Na8Fe3S8 in C2 by GGA-PBEsol => calculated band gap 0.00 eV
hexagonal CaHg2F6 in P-62m by HSE06 hybrid DFT => calculated band gap 3.63 eV